Computed values

At the HSE06 level, MnTe [P63/mmc, No. 194] (biaxially strained by +3.6% in the (0001) plane) shows a magnetic moment of 0.00 μB per atom.

At the revPBE level, CoPt3GeSi3 [Pm, No. 6] (remark: doubtful: it includes the strain energy of another functional's geometry) shows an E_form of -0.52 eV atom⁻¹.